Calculated properties

When a substitutional Au impurity at the Ag site (Au_Ag) in SnAgLi₂ (space group #216) (1 out of 8) is calculated with LAK, the density of states within about 0.4 eV of the Fermi level is 0.245 states/eV per atom.